Formula  Space group  System  Method  Remark  Result
a 6-atom Ru cluster on bare monoclinic WO3(001)  -  unreacted with the surface  PBEsol  the same calculation in r2SCAN+rVV10 missed its lab check; may include a change of the surface itself; the flat form isn't level  energy of the heaped or upright form less the flat-lying form -3.18 eV
PtAl  P213  free-standing 1.22 nm thick (100) film, 10 atomic layers, both faces Al/Pt-terminated and cut 0.92 Å above the next Al/Pt layer, with 4.2 H atoms/nm² adsorbed in an ordered layer on the top face, 300 K, current along the more conductive in-plane <100> axis  r²SCAN  not checked against measurements  ballistic conductance per width (Fermi level shifted by -0.2 eV) 5.09 G₀/nm; ballistic conductance per width (Fermi level shifted by -0.1 eV) 4.81 G₀/nm; ballistic conductance per width (Fermi level shifted by +0.1 eV) 4.93 G₀/nm; ballistic conductance per width (Fermi level shifted by +0.2 eV) 4.58 G₀/nm
P monomer on Mo(211)  -  -  transition-state theory on PBEsol with r²SCAN+rVV10's prefactor  the same calculation in r2SCAN+rVV10 missed its lab check on barriers  rate per path of hopping in the second easiest direction (25 °C) 2.6e-12 s⁻¹; rate per path of hopping in the second easiest direction (100 °C) 1.8e-07 s⁻¹; rate per path of hopping in the second easiest direction (250 °C) 0.062 s⁻¹; rate per path of hopping in the second easiest direction (400 °C) 72 s⁻¹
amorphous In2O3  -  random atom, defect-free  LAK ΔSCF on r²SCAN geometries  not checked against measurements; a learned potential made the glass  core-level O 1s binding-energy shift (relative to its element's mean in the defect-free film, highest of 56 sites) 0.78 eV; scatter (1σ) of the core-level O 1s binding-energy shift (over 56 sites) 0.34 eV; core-level O 1s binding-energy shift (relative to its element's mean in the defect-free film, mean over the 19 sites where it's bonded to 3 In) -0.25 eV; core-level O 1s binding-energy shift (relative to its element's mean in the defect-free film, mean over the 37 sites where it's bonded to 4 In) 0.16 eV